{"compound": "Pt5CoNb2", "space_group": "#38", "method": "r2SCAN", "formation energy [eV/atom]": -0.62}
{"compound": "Bi2Mg", "space_group": "#139", "method": "r2SCAN+rVV10", "formation energy [eV/atom]": -0.03}
{"compound": "CrAt3", "space_group": "R-3", "method": "r2SCAN+rVV10", "conduction-band effective mass [m_0]": 2.10}
{"compound": "Sr2MnBr6", "space_group": "P21/c", "method": "r2SCAN+U+rVV10", "magnitude of CQ(Mn) [MHz]": 14.6, "maximum manganese nuclear quadrupole resonance (NQR) frequency [MHz]": 3.87}
{"compound": "CeSbN", "space_group": "#129", "method": "r2SCAN", "volume per atom [Å³ per atom]": 21.9}
{"compound": "InPd2Ti2", "space_group": "#136", "method": "r2SCAN", "formation energy [eV/atom]": -0.54}
{"compound": "SbPO2F6", "space_group": "P-1", "method": "r2SCAN+rVV10 shifted to the HSE06 gap", "zero-frequency electronic refractive index": 1.47, "high-frequency dielectric constant": 2.16, "refractive index at 589 nm": 1.48, "birefringence Δn at long wavelengths": 0.025, "optical anisotropy Δn (589 nm)": 0.025, "Abbe's number": 84}
{"compound": "C20H24N2O14Rb2", "space_group": "#2", "method": "r2SCAN+rVV10", "main component Vzz of the EFG tensor at Rb [×10²¹ V/m²]": 3.54, "ηQ(Rb)": 0.61, "magnitude of CQ(Rb) [MHz]": 11.4, "maximum rubidium nuclear quadrupole resonance (NQR) frequency [MHz]": 6.05, "main component Vzz of the EFG tensor at N [×10²¹ V/m²]": -6.63, "ηQ(N)": 0.01}